When the trigonal InAlBP3(11-20) surface in P3m1 (9.3-Å-thick slab) is calculated with rMS-RPBEl, the electron affinity is 4.25 eV.
When the monoclinic Zn6S5Te(100) surface in C2 (11.6-Å-thick slab) is calculated with HSE06, the electron affinity is 3.34 eV.